{"formula": "substitutionally doped 2H-WS2 (P63/mmc, V on W, site fraction 12.5%, N_V = 2.3×10²¹ cm⁻³)", "case": "bulk layered crystal, periodic array of neutral dopants, at the undoped r2SCAN+rVV10 lattice, no spin-orbit coupling", "xc": "TASK on r2SCAN+rVV10 geometries", "remark": "not checked against measurements", "mean energy of the minority-spin V d level in the conduction band (above the valence band edge) [eV]": 1.92, "bottom of the minority-spin V d level in the conduction band (above the valence band edge) [eV]": 1.19, "top of the minority-spin V d level in the conduction band (above the valence band edge) [eV]": 2.84, "filling of the minority-spin V d level in the conduction band [%]": 0.0, "share on V of the minority-spin V d level in the conduction band [%]": 47}
{"formula": "substitutionally doped 2H-MoSe2 (P63/mmc, V on Mo, site fraction 12.5%, N_V = 2.0×10²¹ cm⁻³)", "case": "bulk layered crystal, periodic array of neutral dopants, at the undoped r2SCAN+rVV10 lattice, no spin-orbit coupling", "xc": "r2SCAN on r2SCAN+rVV10 geometries", "remark": "not checked against measurements", "mean energy of the minority-spin V d level in the conduction band (above the valence band edge) [eV]": 1.82, "bottom of the minority-spin V d level in the conduction band (above the valence band edge) [eV]": 1.22, "top of the minority-spin V d level in the conduction band (above the valence band edge) [eV]": 2.29, "filling of the minority-spin V d level in the conduction band [%]": 0.0, "share on V of the minority-spin V d level in the conduction band [%]": 36}